First-principles data

1. galena (PbS) in Fm-3m, Pb on S's site: r²SCAN+rVV10 with HSE06 band edges (remark: further charges may be stable) zero-phonon energy for hole capture at a centre of charge -1 0.46 eV, reorganization energy for hole capture by the q = -1 defect 0.36 eV, mean phonon energy ħω for hole capture at q = -1 17 meV, lower bound on the electron–phonon coupling strength (Huang–Rhys S) for hole capture at defect charge -1 21.0, ΔE_b (classical, nonradiative hole capture, q = -1) 0.01 eV
2. Cl6 Ho1 Na3(001) surface in P2₁/c, No. 14, terminated by NaCl over Cl, from the bulk band edges: HSE (remark: 4f levels left out) E_vac − E_VBM 8.13 eV